Q: What does HSE06 give for a vacant Al lattice site in aluminium arsenide (charge state -3) (remark: a lower structure may have been missed; this charge state may not be the stable one)?
A: The distance of the 4 nearest-neighbour As atoms from the vacant lattice site is 2.25 angstrom.